Simulation summary

HSE06+D3(BJ)//r²SCAN+rVV10 run on Mo_6 on bare Si(100)-p(2×2) featuring buckled surface dimers, no passivation, lowest form found, unreacted with the surface (remark: the same calculation in r2SCAN+rVV10 missed its lab check; may include a change of the surface itself; an atom lies within the surface; the intact adatom is only metastable; rests on an intact structure that is metastable against reacting with the surface; the program warned about an electronic state; the heaped form may be barely stable, or a saddle) finished: binding energy per atom against isolated adatoms (positive if bound) = 0.87 eV
r2SCAN meta-GGA run on TiAl3 [I4/mmm], freestanding [110]-oriented nanowire, 0.94 nm in diameter,, D022 structure, 24 atoms per repeat, as Al18Ti6 (remark: magnetic here, unlike the bulk, perhaps spuriously) finished: mean change in bond length on relaxing from the ideal cut = -1.3 %, largest distance between nuclei across the wire = 8.0 Å
r²SCAN ΔSCF run on a-SiO2 between two TiN(001) contacts (1.7 extra O/nm²), Si atom (bonded to 2 O at 1.63 to 1.70 Å and 2 N at 1.64 to 1.76 Å; bonded to the added N; 2.1 Å into the amorphous SiO2 from the electrode's outer plane) at N on O's site (1.9 Å into the amorphous SiO2 from the electrode's outer plane) in a stack (remark: atoms' shifts narrowly missed their lab check; one small model of the interface; the oxide's binding energies are probably too high) finished: core-level Si 2p binding energy (from the Fermi level, calibrated to one measured line) = 102.17 eV
PBEsol ΔSCF on r²SCAN+rVV10 geometries run on bare In0.5Ga0.5As (110) substrate, C atom (bonded to 3 H and C) of intact adsorbed acetic acid, coverage 0.69 per nm² (remark: its lab check passed, but had no case like this; the alloy is an ordered stand-in) finished: core-level C 1s binding energy (from the vacuum level of the adsorbate-free surface, calibrated to one measured line) = 290.63 eV
HSE06 hybrid DFT run on wurtzite GaN [P63mc], Fe on Ga's site next to P on N's site, charge +1, spin 2, about C3v symmetry, nucleus: Fe with 3 N at 1.91 Å and 1 P at 2.22 Å, part of the defect and with the most spin (remark: transition-metal guests' couplings missed their lab check; may be spin-contaminated; the orbital term is left out, and may be large) finished: isotropic ⁵⁷Fe hyperfine coupling a = -10.7 MHz, axial ⁵⁷Fe hyperfine coupling b (A∥ = a + 2b) = -3.02 MHz
r2SCAN meta-GGA run on amorphous ternary oxide containing indium and zinc in a mole ratio of 1 to 3, O atom (bonded to 1 In and 3 Zn; 3.13 Å from the defect) at an O vacancy (charge 0; the missing O was bonded to 1 In and 3 Zn; nearest metals Zn at 1.5 Å, Zn at 1.5 Å, In at 2.1 Å, Zn at 2.5 Å and Zn at 3.0 Å) (remark: such values missed their lab check; a learned potential made the glass; it may ionize in a larger cell) finished: quadrupole coupling C_Q of ¹⁷O = 2.19 MHz, field-gradient asymmetry η = 0.75
HSE06 on r²SCAN geometries run on amorphous ternary oxide containing indium and gallium in a mole ratio of 3 to 1, In atom (bonded to 5 O; to 6 O without the defect; 2.33 Å from the defect) at an O vacancy (charge 0; the missing O was bonded to 3 In and 1 Ga; nearest metals Ga at 1.6 Å, In at 2.0 Å, In at 2.3 Å, In at 2.7 Å and Ga at 3.4 Å) (remark: such values missed their lab check, which had only other elements; a learned potential made the glass; it may ionize in a larger cell) finished: quadrupole coupling C_Q of ¹¹⁵In = 181 MHz
transition-state theory with Eckart tunneling on ωB97M-V//ωB97X-D3(BJ) run on gas-phase abstraction WH2Cp2 + CF3 → WHCp2 + CHF3 (remark: not checked against measurements; overstated, as the saddle lies below the reactants; strong spin-orbit coupling is left out) finished: log10 of the reaction probability per collision (100 °C, high-pressure limit) = -3.2, log10 of the reaction probability per collision (200 °C, high-pressure limit) = -3.6, log10 of the reaction probability per collision (300 °C, high-pressure limit) = -3.9, log10 of the reaction probability per collision (400 °C, high-pressure limit) = -4.1
RPBE on rescaled r²SCAN geometries run on Pd2Si [P-62m], He interstitial migration (remark: not checked against measurements) finished: migration barrier for diffusion in three dimensions (without zero-point energy) = 1.98 eV, migration barrier for diffusion in three dimensions (with zero-point energy from r2SCAN) = 1.97 eV
r2SCAN meta-GGA run on ZnSe, Se interstitial, in its lowest form at each charge (remark: not checked against measurements) finished: relaxation volume (charge 0) = 29.4 Å³, slope of the formation energy with tensile biaxial strain in the (001) plane (charge 0, minimum over orientations) = -156 meV/%, slope of the formation energy with tensile biaxial strain in the (001) plane (charge 0, maximum over orientations) = -49 meV/%, slope of the formation energy with tensile strain under uniaxial stress along [110] (charge 0, minimum over orientations) = -79 meV/%, slope of the formation energy with tensile strain under uniaxial stress along [110] (charge 0, maximum over orientations) = -25 meV/%
transition-state theory with Eckart tunneling on PW6B95-D3(BJ)//ωB97X-D3(BJ) run on gas-phase oxidative addition of CH3CH2I to the Ir amidinate Ir(Me-amd)(CO) to give Ir(Me-amd)(C2H5)I(CO), Me-amd: N,N'-dimethylacetamidinate (remark: the same calculation in ωB97M-V missed its lab check on rates; overstated, as the saddle lies below the reactants; may be far slower at low pressure; backside and radical paths weren't searched) finished: log10 of the rate constant in cm³ molecule⁻¹ s⁻¹ (100 °C, high-pressure limit) = -9.7, log10 of the rate constant in cm³ molecule⁻¹ s⁻¹ (200 °C, high-pressure limit) = -10.2, log10 of the rate constant in cm³ molecule⁻¹ s⁻¹ (300 °C, high-pressure limit) = -11.1, log10 of the rate constant in cm³ molecule⁻¹ s⁻¹ (400 °C, high-pressure limit) = -11.8
RPBE//r²SCAN+rVV10 run on α-cristobalite SiO2(101) with 4.9 single silanols per nm², etch step (*O)SnF3 + HF(g) + H2O(g) → *OH + H2O(g) + SnF4(g) (HF breaking the last Sn-O back bond, with H2O as the proton's relay; once the site has reacted with 2 HF; Sn in place of the reacting Si atom; the site also has a dative bond to *OH), 1.63 nm² cell (remark: r2SCAN+rVV10 missed its lab check on barriers; a barrierless path may exist; a higher saddle may lie on the way; a proton is already shared or passed in the adsorbed state; the saddle covers only a later part of the step) finished: activation barrier (from the adsorbed state) = 1.61 eV
r2SCAN meta-GGA run on an O vacancy near the interface of HfO2 on Ge(001), 1.2 Å into the amorphous HfO2 from interface 1, the upper (001) face of Ge against HfO2, at a site bonded to 1 Ge + 1 Hf (remark: one site in one model; shallow levels aren't counted; includes a wider rearrangement of the stack; the defect moves or rebonds away from this site; a lower structure may be missing) finished: stable charge across the gap of Ge = 2 e
rev-vdW-DF2//r²SCAN+rVV10 run on C54-type TiSi2(001), clean and reconstructed, after F adsorption at 15.3 nm⁻², 1.57 nm² cell (remark: a rebuilt layer, which a real surface needn't reach) finished: work function = 5.60 eV, change in work function from the unmodified surface = 1.02 eV
LC-ωPBE-D3(BJ)/SMD//B3LYP-D4 run on Si-N bond breaking by H2O, with assistance from H3PO4, in the water-solvated Si(OH)3-NHBH2 cluster model of SiBN, 3 further explicit waters, etchant at 1 mol/L, direct path with no adduct (remark: this method missed its lab check) finished: Gibbs energy of the reactant complex relative to the separated reactants (25 °C) = 16.4 kJ/mol
r²SCAN with a full core hole run on amorphous In-Ga-Zn oxide (In:Ga:Zn = 1:1:2), O atom (neighbours Zn at 1.88 Å (which has 3 O), In at 2.12 Å (5 O), In at 2.19 Å (5 O); 2.44 Å from the defect) at an O vacancy (charge +2; the missing O was bonded to 1 In and 3 Zn; nearest metals In at 2.1 Å, Zn at 2.3 Å, Zn at 2.5 Å, Zn at 2.8 Å and Ga at 3.4 Å), 1 eV broadening, energy scale calibrated to ZnO's measured peak (remark: such values missed their lab check; a learned potential made the glass) finished: onset of the O K-edge absorption (where the cross-section reaches 0.25 Mb) = 531.01 eV, centroid of the O K-edge absorption (over 528 to 548 eV) = 538.23 eV, peak energy of the O K-edge absorption (1st of 3 peaks) = 532.1 eV, peak energy of the O K-edge absorption (2nd of 3 peaks) = 536.5 eV, peak energy of the O K-edge absorption (3rd of 3 peaks) = 540.2 eV